r²SCAN+rVV10 run on cubic scandium iron oxide Sc₃FeO (space group Pm-3m, #221), -1.5% equibiaxial strain in (111) finished: total magnetic moment per atom = 0.23 Bohr magnetons per atom
N12-SX run on Sn2BiNbO6 (space group R3) finished: calculated minimum direct energy gap = 3.370 eV